{"formula": "Zn2SnGeAs4", "sg": "I-4", "case": "(100) surface, 14.4 Å film", "xc": "HSEsol", "ionisation energy [eV]": 5.40}
{"formula": "(100)-oriented Ba2CdSb2 surface", "sg": "Cmc21, no. 36", "case": "slab thickness = 4.9 Å", "xc": "r²SCAN", "ionisation energy [eV]": 2.79}
{"formula": "ZnSiO3", "sg": "Pnc2", "case": "(010) surface, 10.8 Å film", "xc": "optB88-vdW", "ionisation energy [eV]": 6.75}
{"formula": "(001)-oriented AuInTe2 surface", "sg": "I-42m, no. 121", "case": "slab thickness = 6.9 Å", "xc": "LDA", "ionisation energy [eV]": 5.95}
{"formula": "Ba2SbSnP", "sg": "P21/m", "case": "(100) surface, 22.1 Å film", "xc": "LDA", "ionisation energy [eV]": 2.80}
{"formula": "SSeSn", "sg": "C2/c, no. 15", "case": "sheet, 1L nanosheet", "xc": "LDA", "ionisation energy [eV]": 6.50}
{"formula": "(100)-oriented ordered Rb0.5Li0.5Cl surface", "sg": "Cmcm, no. 63", "case": "slab thickness = 10.2 Å", "xc": "LDA", "ionisation energy [eV]": 6.29}
{"formula": "(100)-oriented InNSr surface", "sg": "P4/nmm, no. 129", "case": "slab thickness = 3.8 Å", "xc": "r²SCAN+D3(BJ)-ATM", "ionisation energy [eV]": 2.81}